Simulation summary

## SrHOF in P6_3mc
DFT-HSE06 results
remark: doubtful
harmonic average of the effective mass of holes over crystal directions: 7.484 m0

## In4Ga2AlAs7 in C2, -1.6% biaxial strain in the (001) plane
DFT-PBEsol results
remark: doubtful: the gap is so narrow that the bands may be inverted
harmonic average of the effective mass of holes over crystal directions: 0.046 m0

## VCdI4 in C2/m
vdW-DF-C09 results
harmonic average of the effective mass of holes over crystal directions: 1.768 m0
largest atomic spin magnetic moment: 2.735 Bohr magnetons

## Sc2InGa2N5 in I4mm
DFT-PBEsol results
remark: doubtful: the gap is so narrow that the bands may be inverted
harmonic average of the effective mass of holes over crystal directions: 0.644 m0

## BiGaO2S in P4mm
DFT (LDA) results
harmonic average of the effective mass of holes over crystal directions: 0.645 m0
VRH shear modulus G: 46.21 GPa
Hill-averaged Young's modulus: 121.7 GPa
second-order elastic constant C11: 190.3 GPa
second-order elastic constant C12: 126.7 GPa

## Al7P2AsSb4 in R3m, lattice parameters set to Ga7P2AsSb4 values
DFT-PBEsol results
harmonic average of the effective mass of holes over crystal directions: 0.243 m0

## C34H20F4O2 in P-1
HISS results
remark: doubtful
harmonic average of the effective mass of holes over crystal directions: 1.866 m0

## K2InBiBr6 in R3
DFT-PBEsol results
harmonic average of the effective mass of holes over crystal directions: 0.250 m0
VRH shear modulus G: 4.70 GPa
Hill-averaged Young's modulus: 12.86 GPa
second-order elastic constant C11: 23.62 GPa
second-order elastic constant C12: 15.13 GPa

## CsCdIrCl6 in P312
DFT-PBEsol results
remark: doubtful
harmonic average of the effective mass of holes over crystal directions: 2.786 m0

## SiGe in P-6m2, (10-10) biaxial strain, ε = -1.5%
GLLB-SC results
harmonic average of the effective mass of holes over crystal directions: 0.207 m0

## SnGeSTe in Pm, -3% [010] uniaxial strain
vdW-DF-C09 results
remark: doubtful: the gap is so narrow that the bands may be inverted
harmonic average of the effective mass of holes over crystal directions: 0.312 m0

## C4H10Se in P1
MS-PBEl results
harmonic average of the effective mass of holes over crystal directions: 5.163 m0

## N in P42/mnm, at 4 GPa
MVS results
harmonic average of the effective mass of holes over crystal directions: 3.097 m0

## C6H12Se2 in P-1, at p = 1 GPa
r2SCAN+D3(BJ) results
remark: doubtful
harmonic average of the effective mass of holes over crystal directions: 3.553 m0

## C8H20Cu2I2N4S4 in P-1
r2SCAN+D3(BJ) results
remark: doubtful
harmonic average of the effective mass of holes over crystal directions: 5.532 m0

## Mg3CdZn3O7 in R3m, +1.2% biaxial strain in the (0001) plane
DFT-r2SCAN results
harmonic average of the effective mass of holes over crystal directions: 0.793 m0
strain energy: 2.497 meV per atom
average in-plane stress (σxx + σyy)/2 (tensile > 0): 2.767 GPa

## indium monosulfide in Pnnm
DFT-PBEsol results
remark: doubtful: it relaxed to a cell whose proportions differ from the given one's by over 8%
harmonic average of the effective mass of holes over crystal directions: 0.316 m0

## HgGaF5 in Immm
DFT-r2SCAN results
remark: doubtful
harmonic average of the effective mass of holes over crystal directions: 1.578 m0

## Mg2SnGeP4 in I-4
TASK results
harmonic average of the effective mass of holes over crystal directions: 0.402 m0

## BaAgN in C2/c
DFT-r2SCAN results
harmonic average of the effective mass of holes over crystal directions: 0.895 m0

## Sr2TeSeV4O16 in C2/m
DFT-PBEsol results
remark: doubtful
harmonic average of the effective mass of holes over crystal directions: 2.909 m0

## Mg2Cd3S3Se2 in Imm2, +0.5% uniaxial strain along [001]
DFT-PBEsol results
harmonic average of the effective mass of holes over crystal directions: 0.429 m0
strain energy: 0.041 meV per atom
σ_uniaxial (tensile > 0): 0.121 GPa

## InGa4P5 in Cm, lattice parameters set to InGa4As5 values
DFT-r2SCAN results
harmonic average of the effective mass of holes over crystal directions: 0.177 m0

## Nb2Re2S7Te in Pm
DFT (LDA) results
harmonic average of the effective mass of holes over crystal directions: 1.011 m0

## krypton in Im-3m, at p = 2 GPa
DFT-r2SCAN results
remark: doubtful
harmonic average of the effective mass of holes over crystal directions: 1.519 m0

## Tl4MnSnF12 in R-3m, (0001) biaxial strain, ε = +0.5%
DFT-r2SCAN results
harmonic average of the effective mass of holes over crystal directions: 2.152 m0
largest atomic spin magnetic moment: 2.768 Bohr magnetons
strain energy: -0.095 meV per atom
average in-plane stress (σxx + σyy)/2 (tensile > 0): 0.140 GPa

## TlInB2O6 in R-3, (11-20) biaxial strain, ε = -2%
DFT-r2SCAN results
harmonic average of the effective mass of holes over crystal directions: 1.336 m0
strain energy: 7.151 meV per atom
average in-plane stress (σxx + σyy)/2 (tensile > 0): -4.991 GPa

## CdSnCl6 in R-3
DFT-PBEsol results
remark: doubtful
harmonic average of the effective mass of holes over crystal directions: 1.983 m0

## β-tin monosulfide, +2% biaxial (010) strain at constant perpendicular cell length
DFT-r2SCAN results
harmonic average of the effective mass of holes over crystal directions: 0.155 m0
strain energy: 7.018 meV per atom
average in-plane stress (σxx + σyy)/2 (tensile > 0): 2.226 GPa
observed: unstrained SnS (orthorhombic, Pnma): hole mass 0.95 m_e (density-of-states)

## CuAlTiSe4 in I-4
SCAN results
remark: doubtful
harmonic average of the effective mass of holes over crystal directions: 1.397 m0

## C14H8Se2 in P2_1/c, +2% biaxial (100) strain at constant perpendicular cell length
rVV10 results
remark: doubtful
harmonic average of the effective mass of holes over crystal directions: 2.185 m0

## Ag3TeS3F in R3m
TASK results
harmonic average of the effective mass of holes over crystal directions: 0.669 m0